r2SCAN predicts that La4 P1 Sn2 in C2/m has a mean Bader charge (La) of 1.27 e, a mean Bader charge (Sn) of -1.59 e and a mean Bader charge (P) of -1.90 e.

r2SCAN+U gives Bi1 Cr1 O6 W1 in P4_2nm a mean Bader charge (Bi) of 2.07 e, a mean Bader charge (Cr) of 1.93 e, a mean Bader charge (W) of 3.16 e and a mean Bader charge (O) of -1.19 e.